First-principles data

Crystal & Symmetry & System & Functional & Remark & Result \\
\hline
HCOOH on the (0001) surface of ruthenium & - & - & r2SCAN+rVV10//rev-vdW-DF2 & the same calculation in rev-vdW-DF2 missed its lab check on binding energies & free energy of adsorption with harmonic vibrational contributions at 200 °C and 10 Pa 0.19 eV; free energy of adsorption with harmonic vibrational contributions at 300 °C and 10 Pa 0.43 eV; free energy of adsorption with harmonic vibrational contributions at 400 °C and 10 Pa 0.67 eV \\
Si-I & - & chromium–carbon complex (Cr_i–C_Si), charge 0, spin 2, about Cs symmetry, nucleus: Cr with 1 C at 2.08 Å and 8 Si at 2.39 to 2.95 Å, part of the defect and with the most spin & DFT-HSE06 & not checked against measurements & CQ(⁵³Cr) -8.99 MHz; electric field gradient asymmetry parameter 0.88 \\
amorphous In-Zn-O with In:Zn = 1:2 & - & O atom (bonded to 2 In and 1 Zn; to 2 In and 2 Zn without the defect; 1.55 Å from the defect) at interstitial H (charge -1; as a hydroxyl; nearest metals Zn at 2.3 Å, Zn at 2.4 Å, Zn at 2.5 Å, In at 2.8 Å and Zn at 3.0 Å) & LAK on r2SCAN geometries & such values missed their lab check; a learned potential made the glass; metals trap two of the electrons, and in HSE06 such forms are almost never as stable as charge +1 & C_Q(¹⁷O) -3.65 MHz \\
Mo2N(001) slab (β phase, Mo/N termination) with Mo(C6H6)(NH2) adsorbed & - & - & r2SCAN+rVV10//rev-vdW-DF2 & the same calculation in rev-vdW-DF2 missed its lab check & formation energy ΔEf with respect to solid molybdenum and gaseous CH4, NH3 and H2 5.34 eV \\
Pd5Al & Pnma & - & RPBE//rev-vdW-DF2 & counts from a falsely ferromagnetic state of an element & E_form -0.45 eV/atom \\
non-crystalline SiO2 carrying 4.1 fluorine atoms per nm² of surface & - & O atom (in C4H12HfO4; bonded to C and Hf; one of 3 alike) of reacted Hf(OMe)4 (split into C3H9HfO3 (on O) and CH3O (on Si)), adsorbate coverage of 0.69 per nm² & PBEsol ΔSCF on r2SCAN+rVV10 geometries & not checked against measurements; one small patch, and a learned potential made the glass; the surface is metastable, as it has a lower form; other products may be lower & O 1s binding energy shift relative to O bonded to C and Hf in gas-phase Hf(OMe)4 -0.06 eV \\
elementary step SiH3OC(CH3)(CHC(CH3)(O))* → SiH2OC(CH3)(CHC(CH3)(O))* + H* over the Mo(110) slab & - & - & rev-vdW-DF2 & this method missed its lab check; it probably has a faster way to split & ETS − E(gas-phase reactant) -4.33 eV \\
bare non-crystalline InGaZnO4 & - & Cl atom (bonded to Ga, and to In of the surface) of intact adsorbed GaCl3, adsorbate coverage of 0.86 per nm² & PBEsol ΔSCF on r2SCAN+rVV10 geometries & its lab check passed, but had no case like this; one small patch, and a learned potential made the glass; partly dissociated, with a bond stretched by over 18% & Cl 2p3/2 XPS binding energy referred to the vacuum level of the surface before adsorption and calibrated to a single measured peak 204.65 eV \\
copper cluster (n = 2) on a bare monoclinic-phase HfO2(-111) substrate & - & most stable of the structures adsorbed flat & r2SCAN+rVV10 & - & r_min(Cu-Cu) within the cluster 2.27 angstrom; distance to the nearest surface O atom 1.97 angstrom; Q_Bader of the cluster 0.10 e; total Hirshfeld spin moment of the cluster 0.0 μ_B; cluster/support interaction energy with the isolated cluster kept at its adsorbed geometry (positive for attraction) 2.76 eV \\
gaseous trimethyl(pyrrolidino)silane (SiMe3(NC4H8)) & - & Si atom (bonded to N and 3 C), molecule in vacuo & RPBE ΔSCF on r2SCAN+rVV10 geometries & - & Si 2p3/2 core ionization energy (vacuum-level reference, calibrated using one measured peak) 105.63 eV; Si 2p3/2 CLS relative to Si coordinated to 4 H in an isolated SiH4 molecule -1.47 eV \\
gas-phase reaction ZnEt2(NMe3) → ZnEt2 + NMe3 & - & - & a collision-limit estimate on ωB97M(2)//PBE0-D3(BJ) & not checked against measurements; at the collision or kT/h limit & log10(k∞,max/s⁻¹) at 200 °C 13.0 \\
the gas-phase dissociative electron attachment e⁻ + IrOCl4 → IrOCl3 + Cl⁻ & - & - & r2SCAN-D4//ωB97X-D3(BJ) & not checked against measurements & 0 K thermochemical limit for the reaction -1.81 eV \\